| crystal | space group | method | volume [Å³ per atom] |
|---|---|---|---|
| intermetallic MgAg2In | Fm-3m, no. 225 | r²SCAN | 18.7 |